Calculated properties

According to MACE-MPA-0 (machine-learned potential), neutral antisite manganese on the cobalt sublattice (Mn_Co) in V3Mn2Co in P4/mmm, No. 123 (24-site supercell, all Δμ = 0 relative to the elemental phases) has a formation energy of -0.55 eV.
According to r2SCAN+D3(BJ), Hf2Zr2VS10 in C2/m, No. 12 has a density of states within about 0.4 eV of the Fermi level of 0.147 states/eV per atom, a spin polarisation near the Fermi level of 68.93 % and a largest spin moment on one atom of 1.086 μB.
According to r²SCAN, a neutral missing nitrogen atom (VN) (next to 1 Si) in HfGe4SiN8 in R3m, No. 160 (28-site supercell, all Δμ = 0 relative to the elemental phases) (remark: doubtful) has a formation energy of 2.60 eV.
According to r²SCAN, a substitutional zirconium impurity at the molybdenum site (ZrMo) (site 1 of 2) in molybdenum mononitride (MoN) in P63/mmc, No. 194 (substituted fraction x = 1/36) has a lattice constant a of 2.851 Å, a lattice constant c of 11.41 Å, a mean distance from the doped site to its 6 nearest neighbours of 2.255 Å and a change in volume per atom of 0.548 %.
At the PET-OMat-S (machine-learned potential) level, a substitutional carbon impurity at the nitrogen site (CN) (site 1 of 3) in In2Al2N3P in Pm, No. 6 (substituted fraction x = 1/12) shows a substitution energy of 1.61 eV.
According to PBEsol, Ag2CuPS4 (100) in I-4, No. 82 (d_slab = 13.8 Å) has a calculated band gap of 1.38 eV.
According to LDA, ZrAgAl in P63/mmc, No. 194 has a calculated band gap of 0.00 eV.
According to LDA, PdNiIn3 in P-3m1, No. 164 has a density of states within about 0.2 eV of the Fermi level of 0.326 states/eV per atom.
According to PBEsol, a neutral Pd vacancy (site 3 of 4) in Pd7Cu4In in P-1 (24-atom cell) (remark: doubtful: the average over energy may be far from the value at the Fermi level itself, and can even change the other way) has a density of states within about 0.4 eV of the Fermi level of 0.598 states/eV per atom.
At the r²SCAN level, Mn2FeGe3 in Cmmm, No. 65 shows a magnetic moment of 1.03 μB per atom.
At the r2SCAN+D3(BJ)+SOC level, a substitutional gallium impurity at the germanium site (GaGe) in Ag2GeS3 in Cmc21, No. 36 (substituted fraction x = 1/6) (remark: doubtful: it includes the strain energy of another functional's geometry) shows a substitution energy of -0.52 eV.
At the LDA level, a (001) film of Se (about 11 Å thick, with S for the outermost Se) shows a density of states within about 0.2 eV of the Fermi level of 0.312 states/eV per atom.
At the HSE06 level, Ag2SiSeTe2 in Cmc21 shows a volume of 28.6 Å³ per atom.
According to PBEsol, SnGe4S2Se3 (11-20) in R3m, No. 160 (d_slab = 3.9 Å) has an electron affinity of 3.89 eV.
According to HSE06, Ti substituting for Zr (site 1 of 2) in Zr3N2 in C2/m (1 in 21) has a density of states within about 0.4 eV of the Fermi level of 0.347 states/eV per atom.
At the r2SCAN+SOC level, the (101) surface of MoRh3Zn2 in P4/mmm (8.2 Å film) shows a density of states within about 0.2 eV of the Fermi level of 0.717 states/eV per atom.